{"formula": "Cs3AuI2", "sg": "I4/mmm, No. 139", "xc": "HISS+SOC", "bulk modulus K [GPa]": 9}
{"formula": "Ge3Sb2S6", "sg": "R3m", "xc": "r2SCAN+rVV10", "theoretical density [g/cm3]": 4.430, "mean NN distance [Å]": 2.579, "unit-cell edge length a [Å]": 3.750, "unit-cell parameter c [Å]": 60.37, "mean bond length between the Sb site and its 6 nearest neighbours [Å]": 2.763}
{"formula": "wurtzite-stannite MgCu2SiS4", "case": "-3.6% biaxial strain in (010), no Poisson relaxation", "xc": "r2SCAN", "static relative permittivity": 7.9}
{"formula": "Ni5Ag", "sg": "Cmmm, No. 65", "xc": "PBEsol", "volume per atom [Å^3/atom]": 11.4}